With DFT-r2SCAN, we obtain for gallium substituting for aluminum (Ga_Al) in α-sodium aluminum fluoride (1 in 4) a unit-cell parameter a of 5.370 Å, a unit cell dimension b of 5.610 Å, a unit-cell parameter c of 9.391 Å, a ⟨d⟩ from the doped site to its 6 NNs of 1.892 Å and a relative variation of the volume per atom of 1.165 %.

Calculations on TaZn2 (#194) with DFT-r2SCAN yield a unit-cell parameter a of 5.007 Å and a unit-cell parameter c of 8.038 Å. Measurements on it find a = 5.07, c = 8.21 Å (MgZn2 type (C14)).

With DFT-r2SCAN, we obtain for Sn2Si5 (#1) a unit-cell parameter a of 4.048 Å, a unit cell dimension b of 9.117 Å and a unit-cell parameter c of 10.00 Å.

With DFT-r2SCAN, we obtain for lead substituting for antimony (Pb_Sb) (next to 1 Au, 2 Pd and 1 Sb) in Pd3AuSb8 (#148) (1 in 16) a unit-cell parameter a of 9.303 Å, a unit-cell parameter c of 11.46 Å, a ⟨d⟩ from the doped site to its 4 NNs of 2.831 Å and a relative variation of the volume per atom of 0.713 %.

With DFT-r2SCAN, we obtain for gold substituting for copper (Au_Cu) in Ir4Cu3O12 (#204) (1 in 6) a unit-cell parameter a of 7.401 Å, a ⟨d⟩ from the doped site to its 4 NNs of 1.964 Å and a relative variation of the volume per atom of 1.670 %.

Calculations on TlCu2TaS4 (#6) with DFT-r2SCAN yield a unit-cell parameter a of 5.520 Å, a unit cell dimension b of 7.416 Å and a unit-cell parameter c of 9.597 Å.

Calculations on nitrogen substituting for oxygen (N_O) (site 2 of 3) in HfTi3O8 (#71) (1 in 32) with DFT-r2SCAN yield a unit-cell parameter a of 6.061 Å, a unit cell dimension b of 6.548 Å, a unit-cell parameter c of 6.663 Å, a ⟨d⟩ from the doped site to its 3 NNs of 2.059 Å and a relative variation of the volume per atom of 0.736 %.

Calculations on Y5S6 (#12) with DFT-r2SCAN yield a unit-cell parameter a of 6.767 Å, a unit cell dimension b of 11.70 Å, a unit-cell parameter c of 6.739 Å, a crystal density of 4.206 g/cm^3, an average nearest-neighbor distance ⟨d_NN⟩ of 2.743 Å and a lattice parameter β (conventional cell) of 109.5 °.